Calculated properties

PBE+D3(BJ) gives the (001) surface plane of AuIn$_4$ (Ccce, No. 68) (12.8 Å film) (remark: doubtful: it includes the strain energy of another functional's geometry) a surface energy of 0.88 J m⁻².

MACE-MPA-0 (machine-learned potential) predicts that the (100) surface plane of LaCuOSe (P4/nmm, No. 129) (8.1 Å film) has a surface energy of 0.71 J m⁻².

PBEsol predicts that the (110) surface of TaTiC2 (P4/mmm) (8.8 Å film) (remark: doubtful: it includes the strain energy of another functional's geometry) has a surface energy of 1.81 J m⁻².

PBE gives the (11-20) surface of w-BN (P63mc) (5.1 Å film) a surface energy of 2.09 J m⁻².

EAM (force field) gives the (001) surface plane of fcc Pd (13.7 Å film) a surface energy of 1.63 J m⁻². Measurements on Pd (fcc, Fm-3m) find a mean surface energy of 2.1 J/m².

PBEsol predicts that the (11$\bar{2}$0) surface plane of ordered GaP$_{0.5}$As$_{0.5}$ (P3m1, No. 156) (7.9 Å film) (remark: doubtful: it includes the strain energy of another functional's geometry) has a surface energy of 0.65 J m⁻².

vdW-DF-C09 predicts that the (101) surface plane of BaMn$_2$P$_2$ (I4/mmm, No. 139) (3.6 Å film) (remark: doubtful: it includes the strain energy of another functional's geometry) has a surface energy of 1.67 J m⁻².

MACE-MPA-0 (machine-learned potential) predicts that the (100) surface plane of Zr$_6$CN$_5$ (C2/m, No. 12) (9.7 Å film) has a surface energy of 2.33 J m⁻².

PBE predicts that the (110) surface plane of rock-salt BaTe (Fm$\bar{3}$m, No. 225) (4.9 Å film) has a surface energy of 0.45 J m⁻².

PBEsol predicts that the (001) surface plane of Hf$_3$CN$_2$ (Immm, No. 71) (14.5 Å film) has a surface energy of 2.79 J m⁻².

PBEsol+D3 gives the (11-20) surface of Hg2SSe (P3m1) (4.3 Å film) a surface energy of 0.37 J m⁻².

rSCAN predicts that the (100) surface plane of α-RbC$_2$N$_3$ (8.6 Å film) (remark: doubtful: it includes the strain energy of another functional's geometry) has a surface energy of 0.20 J m⁻².

MACE-MPA-0 (machine-learned potential) gives the (010) surface plane of PtGeO$_3$ (Cc, No. 9) (5.9 Å film) a surface energy of 1.13 J m⁻².

LDA (VWN) predicts that the (001) surface plane of PtSn$_4$ (Ccce, No. 68) (13.1 Å film) (remark: doubtful: it includes the strain energy of another functional's geometry) has a surface energy of 0.81 J m⁻².

r²SCAN gives the (10-10) surface of CsInI2 (P-3m1) (9.0 Å film) (remark: doubtful: it includes the strain energy of another functional's geometry) a surface energy of 0.08 J m⁻².

PBE predicts that the (11-20) surface of CaPbS2 (R-3m) (6.1 Å film) (remark: doubtful: it includes the strain energy of another functional's geometry) has a surface energy of 0.78 J m⁻².